* Cu2ZnSiS2Se2 (Fmm2): SevenNet-l3i5 (machine-learned potential) volume 20 Å³/atom
* Cs2TlCl3 (Immm): r²SCAN+SOC formation energy -1.9 eV/atom
* Sc$_4$Zn$_3$CuSn$_4$ (Imm2, orthorhombic): DFT-r2SCAN calculated band gap 0.0 eV
* GaAl$_2$B$_2$N$_5$ (Imm2, orthorhombic), under 8 GPa pressure: DFT-r2SCAN (remark: without LO-TO splitting) highest zone-center phonon frequency 1027 cm-1